Task: estimate the r2SCAN+rVV10 result for the reaction Be (adatom) + Al (top layer) → Be (top layer) + Al (adatom) (incorporation of an adatom) on clean (10-10) surface of AlN (surface cell area 1.23 nm²).
Answer: mean Be–host bond length (Be as an adatom) 2.30 Å and mean beryllium–host bond length with beryllium in the outermost layer 1.68 Å